| Formula | Symmetry | Case | Method | Remark | Result |
|---|---|---|---|---|---|
| Ga2SiS | I-42d | - | r2SCAN, harmonic | - | minimum optical phonon frequency at q = 0 (r2SCAN, imaginary given as negative) 85 cm^-1; highest optical phonon frequency at the Gamma point calculated with r2SCAN without LO/TO splitting 412 cm^-1; ω_min at cell-doubling q-points (r2SCAN, negative if imaginary) 68 cm^-1; max. imag. phonon freq. (r2SCAN, listed as negative, 0 if none) 0 cm^-1; highest r2SCAN phonon frequency 418 cm^-1; average phonon frequency (r2SCAN) 224 cm^-1 |
| Nd2S3 | Pnma | - | r2SCAN, harmonic | - | minimum optical phonon frequency at q = 0 (r2SCAN, imaginary given as negative) 48 cm^-1; highest optical phonon frequency at the Gamma point calculated with r2SCAN without LO/TO splitting 327 cm^-1; ω_min at cell-doubling q-points (r2SCAN, negative if imaginary) 28 cm^-1; max. imag. phonon freq. (r2SCAN, listed as negative, 0 if none) 0 cm^-1; highest r2SCAN phonon frequency 328 cm^-1; average phonon frequency (r2SCAN) 180 cm^-1 |
| RbCu2VS4 | Ama2 | - | r2SCAN, harmonic | - | minimum optical phonon frequency at q = 0 (r2SCAN, imaginary given as negative) 49 cm^-1; highest optical phonon frequency at the Gamma point calculated with r2SCAN without LO/TO splitting 484 cm^-1; ω_min at cell-doubling q-points (r2SCAN, negative if imaginary) 14 cm^-1; max. imag. phonon freq. (r2SCAN, listed as negative, 0 if none) 0 cm^-1; highest r2SCAN phonon frequency 496 cm^-1; average phonon frequency (r2SCAN) 212 cm^-1 |
| V3Te4 | C2/m | - | r2SCAN, harmonic | - | minimum optical phonon frequency at q = 0 (r2SCAN, imaginary given as negative) -24 cm^-1; highest optical phonon frequency at the Gamma point calculated with r2SCAN without LO/TO splitting 229 cm^-1; ω_min at cell-doubling q-points (r2SCAN, negative if imaginary) -39 cm^-1; max. imag. phonon freq. (r2SCAN, listed as negative, 0 if none) -39 cm^-1; highest r2SCAN phonon frequency 229 cm^-1 |
| Sr2Ge | Fm-3m | element: Ge | r2SCAN, harmonic | - | minimum optical phonon frequency at q = 0 (r2SCAN, imaginary given as negative) 121 cm^-1; highest optical phonon frequency at the Gamma point calculated with r2SCAN without LO/TO splitting 124 cm^-1; ω_min at cell-doubling q-points (r2SCAN, negative if imaginary) 39 cm^-1; max. imag. phonon freq. (r2SCAN, listed as negative, 0 if none) 0 cm^-1; highest r2SCAN phonon frequency 162 cm^-1; average phonon frequency (r2SCAN) 102 cm^-1 |
| LaScTeO6 | P-31c | - | r2SCAN, harmonic | - | minimum optical phonon frequency at q = 0 (r2SCAN, imaginary given as negative) 91 cm^-1; highest optical phonon frequency at the Gamma point calculated with r2SCAN without LO/TO splitting 720 cm^-1; ω_min at cell-doubling q-points (r2SCAN, negative if imaginary) 19 cm^-1; max. imag. phonon freq. (r2SCAN, listed as negative, 0 if none) 0 cm^-1; highest r2SCAN phonon frequency 726 cm^-1; average phonon frequency (r2SCAN) 365 cm^-1 |
| In2PbTe | I-42d | - | r2SCAN+rVV10, harmonic | - | minimum optical phonon frequency at q = 0 (r2SCAN, imaginary given as negative) 18 cm^-1; highest optical phonon frequency at the Gamma point calculated with r2SCAN without LO/TO splitting 165 cm^-1; ω_min at cell-doubling q-points (r2SCAN, negative if imaginary) 17 cm^-1; max. imag. phonon freq. (r2SCAN, listed as negative, 0 if none) 0 cm^-1; highest r2SCAN phonon frequency 165 cm^-1; average phonon frequency (r2SCAN) 94 cm^-1 |
| Zr4N5 | C2/m | - | r2SCAN, harmonic | - | minimum optical phonon frequency at q = 0 (r2SCAN, imaginary given as negative) 126 cm^-1; highest optical phonon frequency at the Gamma point calculated with r2SCAN without LO/TO splitting 716 cm^-1; ω_min at cell-doubling q-points (r2SCAN, negative if imaginary) 79 cm^-1; max. imag. phonon freq. (r2SCAN, listed as negative, 0 if none) 0 cm^-1; highest r2SCAN phonon frequency 720 cm^-1; average phonon frequency (r2SCAN) 357 cm^-1 |
| LiCaAl3N4 | I41/a | element: Ca | r2SCAN, harmonic | - | minimum optical phonon frequency at q = 0 (r2SCAN, imaginary given as negative) 32 cm^-1; highest optical phonon frequency at the Gamma point calculated with r2SCAN without LO/TO splitting 887 cm^-1; ω_min at cell-doubling q-points (r2SCAN, negative if imaginary) 31 cm^-1; max. imag. phonon freq. (r2SCAN, listed as negative, 0 if none) 0 cm^-1; highest r2SCAN phonon frequency 904 cm^-1; average phonon frequency (r2SCAN) 461 cm^-1 |
| beta-ZrSi | - | - | r2SCAN, harmonic | - | minimum optical phonon frequency at q = 0 (r2SCAN, imaginary given as negative) 162 cm^-1; highest optical phonon frequency at the Gamma point calculated with r2SCAN without LO/TO splitting 401 cm^-1; ω_min at cell-doubling q-points (r2SCAN, negative if imaginary) 104 cm^-1; max. imag. phonon freq. (r2SCAN, listed as negative, 0 if none) 0 cm^-1; highest r2SCAN phonon frequency 420 cm^-1; average phonon frequency (r2SCAN) 253 cm^-1 |
| Ba2TeO5 | Pnma | element: Te | r2SCAN+rVV10, harmonic | - | minimum optical phonon frequency at q = 0 (r2SCAN, imaginary given as negative) 47 cm^-1; highest optical phonon frequency at the Gamma point calculated with r2SCAN without LO/TO splitting 730 cm^-1; ω_min at cell-doubling q-points (r2SCAN, negative if imaginary) 37 cm^-1; max. imag. phonon freq. (r2SCAN, listed as negative, 0 if none) 0 cm^-1; highest r2SCAN phonon frequency 737 cm^-1; average phonon frequency (r2SCAN) 306 cm^-1 |
| Nb3Zn3N | Fd-3m | - | r2SCAN, harmonic | - | minimum optical phonon frequency at q = 0 (r2SCAN, imaginary given as negative) 93 cm^-1; highest optical phonon frequency at the Gamma point calculated with r2SCAN without LO/TO splitting 572 cm^-1; ω_min at cell-doubling q-points (r2SCAN, negative if imaginary) 80 cm^-1; max. imag. phonon freq. (r2SCAN, listed as negative, 0 if none) 0 cm^-1; highest r2SCAN phonon frequency 572 cm^-1; average phonon frequency (r2SCAN) 225 cm^-1 |
| Ba4Ce2In2O11 | Pm | - | r2SCAN, harmonic | - | minimum optical phonon frequency at q = 0 (r2SCAN, imaginary given as negative) 35 cm^-1; highest optical phonon frequency at the Gamma point calculated with r2SCAN without LO/TO splitting 688 cm^-1; ω_min at cell-doubling q-points (r2SCAN, negative if imaginary) -35 cm^-1; max. imag. phonon freq. (r2SCAN, listed as negative, 0 if none) -35 cm^-1; highest r2SCAN phonon frequency 697 cm^-1 |
| Li2PbGeS4 | I-42m | - | r2SCAN, harmonic | - | minimum optical phonon frequency at q = 0 (r2SCAN, imaginary given as negative) 13 cm^-1; highest optical phonon frequency at the Gamma point calculated with r2SCAN without LO/TO splitting 391 cm^-1; ω_min at cell-doubling q-points (r2SCAN, negative if imaginary) -8 cm^-1; max. imag. phonon freq. (r2SCAN, listed as negative, 0 if none) -18 cm^-1; highest r2SCAN phonon frequency 440 cm^-1 |
| SmCuIn2 | I4/mmm | - | r2SCAN, harmonic | - | minimum optical phonon frequency at q = 0 (r2SCAN, imaginary given as negative) 55 cm^-1; highest optical phonon frequency at the Gamma point calculated with r2SCAN without LO/TO splitting 163 cm^-1; ω_min at cell-doubling q-points (r2SCAN, negative if imaginary) -8 cm^-1; max. imag. phonon freq. (r2SCAN, listed as negative, 0 if none) -8 cm^-1; highest r2SCAN phonon frequency 165 cm^-1 |
| ScGeTe4 | P-1 | - | r2SCAN+rVV10, harmonic | relaxed again to a volume 8% larger than its try's | minimum optical phonon frequency at q = 0 (r2SCAN, imaginary given as negative) 23 cm^-1; highest optical phonon frequency at the Gamma point calculated with r2SCAN without LO/TO splitting 260 cm^-1; ω_min at cell-doubling q-points (r2SCAN, negative if imaginary) -12 cm^-1; max. imag. phonon freq. (r2SCAN, listed as negative, 0 if none) -12 cm^-1; highest r2SCAN phonon frequency 262 cm^-1 |